DFT results

scission of surface-bound CH3CCHCCH3 into surface-bound CH3CCH and CH3C on the Al/Ni termination of NiAl(110) by rev-vdW-DF2 -> C-C distance in the transition state (breaking bond) 1.89 Å, magnitude of the transition state's imaginary frequency (rigid slab) 361 cm-1, net Bader charge on the adsorbate in the transition state -2.11 e, zero-point correction to the forward barrier -0.05 eV
[NbO(OH)3(H2O)2](aq) + C6H8O7 ⇌ [Nb(C6H6O7)(OH)3](aq) + 3 H2O, ligand, in any protonation state: citrate by r²SCAN-D4/SMD//B3LYP-D4 with 12 explicit outer waters (remark: not checked against measurements, and ωB97M-V/SMD's mean absolute error on binding constants is 1.8 log units) -> log10 of the equilibrium constant at 25 °C 6.3
the reaction cyclo[CH2CH2CH2CHCH2CH2CHCH]* → cod* + H* on Ir(111), cod: 1,5-cyclooctadiene by rev-vdW-DF2 -> C-H distance in the transition state (breaking bond) 1.47 Å, magnitude of the transition state's imaginary frequency (rigid slab) 657 cm-1, net Bader charge on the adsorbate in the transition state 0.02 e, zero-point correction to the forward barrier -0.07 eV
monoclinic hafnium dioxide, Rh_{Hf} defect, charge -3, atom: Rh with 4 O at 1.99 to 2.10 Å and 1 Hf at 2.70 Å, part of the defect by PBEsol ΔSCF on r²SCAN geometries (remark: such values missed their lab check, which had only other elements) -> core-level Rh 3d binding-energy shift (relative to Rh on Hf's site at charge -1) -2.88 eV
a-SiOC (9 at.% C, H-free, Si42C10O64 supercell), reaction Si-O + HF → Si-F + H-O of one molecule with one Si-O bond, at one 1.7 Å bond picked for a low transition state, with the attacked Si bonded to 3 O and 1 C, and the leaving O to 2 Si at an angle of 125° to the bond by r²SCAN on r²SCAN+rVV10 geometries (remark: not checked against measurements; the glass is a bond-switching model) -> energy of the molecule beside the bond before it reacts (relative to the free gas and the empty glass) -0.29 eV
hydrolysis of SiF3–OSiH3 (a cluster mimicking SiO2) at the Si–O bond promoted by NH3(aq), 3 further explicit waters, etchant at 1 mol/L, associative path by LC-ωPBE-D3(BJ)/SMD//B3LYP-D4 (remark: this method missed its lab check; the change with temperature is unreliable) -> log10 of the Eyring rate per bond in s⁻¹ (80 °C, 1 mol/L of etchant) 4.6
beta-Si3N4 (P63/m), vacancy of Si, net spin 1 μB at charge -3 and 0 μB at charge -4 by HSE06 (remark: an unsure charge correction) -> mass-weighted displacement ΔQ between the charge states (-3/-4) 1.25 amu^½ Å, largest displacement of an atom between the charge states (-3/-4) 0.14 Å
detachment of CH2CHCH2 from surface-bound Ru(CH2CHCH2), with both CH2CHCH2 and Ru staying adsorbed, on Ru(0001) by optB88-vdW//rev-vdW-DF2 (remark: the same calculation in rev-vdW-DF2 missed its lab check) -> activation barrier from the adsorbed reactant 0.56 eV